Computed values

| crystal | space group | system | method | remark | result |
|---|---|---|---|---|---|
| IrTa | P4/mmm | - | r2SCAN+SOC | - | density of states within about 0.2 eV of the Fermi energy 0.729 states/eV per atom; mean Fermi velocity ⟨vF⟩ 6.238 10⁵ m/s |
| TaRhP | Pnma | (001) surface, 14.3 Å film | r²SCAN | - | density of states within about 0.2 eV of the Fermi energy 0.665 states/eV per atom |
| TiPtGa | P63/mmc | (11-20) surface, 6.5 Å film | LDA | - | density of states within about 0.2 eV of the Fermi energy 1.018 states/eV per atom |
| Ba2Au6Ge3 | P-62m | (10-10) surface, 13.6 Å film | r²SCAN | doubtful | density of states within about 0.2 eV of the Fermi energy 0.396 states/eV per atom |
| Al3Nb5 | I4/mcm | (101) surface plane, 4.5-Å-thick slab | vdW-DF3-opt2 | - | density of states within about 0.2 eV of the Fermi energy 0.767 states/eV per atom |
| WTi4Ge3 | I4/mcm | (101) surface plane, 6.8-Å-thick slab | r²SCAN | - | density of states within about 0.2 eV of the Fermi energy 0.925 states/eV per atom |
| Al5Ag3 | Cm | (010) surface plane, 4.4-Å-thick slab | GGA-PBEsol | - | density of states within about 0.2 eV of the Fermi energy 0.350 states/eV per atom |
| RhPtLaGe2 | - | film with its surfaces parallel to the (100) planes, slab thickness of about 8 Å, indexed in the ordered cell, Pt atoms nearest the surface replaced with Ru | optB88-vdW | - | density of states within about 0.2 eV of the Fermi energy 0.516 states/eV per atom |
| SnPd2Ti | I4/mmm | - | GGA-PBEsol | - | density of states within about 0.2 eV of the Fermi energy 0.528 states/eV per atom; mean Fermi velocity ⟨vF⟩ 2.820 10⁵ m/s; arithmetic mean of the Voigt and Reuss shear moduli 25.98 GPa; VRH Young's modulus 74.07 GPa; stiffness matrix element C11 226.3 GPa; stiffness matrix element C12 105.2 GPa |
| RhTeS2 | R-3m | - | GGA-PBEsol | - | density of states within about 0.2 eV of the Fermi energy 0.307 states/eV per atom; mean Fermi velocity ⟨vF⟩ 6.090 10⁵ m/s; stiffness matrix element C11 116.9 GPa; stiffness matrix element C12 92.79 GPa; stiffness matrix element C13 64.68 GPa; stiffness matrix element C33 227.6 GPa |
| MnCrSe4 | P2/m | 2D slab, 2-layer stack | optPBE-vdW | - | density of states within about 0.2 eV of the Fermi energy 0.392 states/eV per atom; spin polarisation near the Fermi level 71.17 %; largest on-site spin moment 3.011 Bohr magnetons |
| V11Co | Immm | (001) surface, 18.4 Å film | GGA-PBEsol | - | density of states within about 0.2 eV of the Fermi energy 1.283 states/eV per atom |